Formula & Symmetry & Case & Theory & Remark & Result \\
\hline
trigonal LaPdGa & P31m, no. 157 & In substitutional on Ga, 1 of 9 replaced & SG4 & - & average DOS within approximately ±0.4 eV of the Fermi level 0.636 states/eV per atom \\
tetragonal Sc4FeRh3 & I4/mmm, no. 139 & neutral Sc-on-Rh antisite defect (site 2 of 2), 32-atom supercell & r2SCAN & doubtful: the average over energy may be far from the value at the Fermi level itself, and can even change the other way & average DOS within approximately ±0.4 eV of the Fermi level 0.403 states/eV per atom \\
CuInTe2 & R3m & - & PBEsol & - & average DOS within approximately ±0.4 eV of the Fermi level 0.159 states/eV per atom \\
NbAu2 & P6/mmm & Mo substituting for Nb, 1 in 9 & r2SCAN & - & average DOS within approximately ±0.4 eV of the Fermi level 0.414 states/eV per atom \\
PtPd3P & C2/m & Ir substituting for Pt, 1 in 6 & SG4 & - & average DOS within approximately ±0.4 eV of the Fermi level 0.532 states/eV per atom \\
monoclinic Si5C & Cm, no. 8 & Sb substitutional on Si (site 3 of 10), 1 of 30 replaced & r2SCAN & - & average DOS within approximately ±0.4 eV of the Fermi level 0.110 states/eV per atom \\
triclinic Mg5Pt20Zn13Sn2 & P1, no. 1 & distant dopant pair & optB88-vdW & - & average DOS within approximately ±0.4 eV of the Fermi level 0.224 states/eV per atom \\
orthorhombic Hf3NbC4 & Cmmm, no. 65 & O substitutional on C (next to 4 Hf and 2 Nb), 1 of 16 replaced & HSE12s & - & average DOS within approximately ±0.4 eV of the Fermi level 0.193 states/eV per atom \\
orthorhombic TaWV2S8 & Pmm2, no. 25 & neutral Ta-on-vanadium antisite defect (site 2 of 2), 24-atom supercell & r²SCAN+rVV10 & - & average DOS within approximately ±0.4 eV of the Fermi level 0.278 states/eV per atom; spin polarisation of the electronic states near the Fermi level -24.09 %; net spin magnetisation per cell 5.046 μ_B; largest local spin magnetic moment μ_spin 1.361 μ_B \\
CaZn2Al2 & P4/nmm & Sn substituting for Zn (5-fold site), 12.5% Sn & optB88-vdW & - & average DOS within approximately ±0.4 eV of the Fermi level 0.302 states/eV per atom \\
tetragonal ZrTa3Nb4 & P4/mmm, no. 123 & neutral vacant Ta site (site 2 of 3), 32-atom supercell & PBEsol & - & average DOS within approximately ±0.4 eV of the Fermi level 1.294 states/eV per atom \\
cubic ScZrIrAg & F-43m, no. 216 & neutral Sc-on-Ag antisite defect, 32-atom supercell & HSEsol & - & average DOS within approximately ±0.4 eV of the Fermi level 0.618 states/eV per atom \\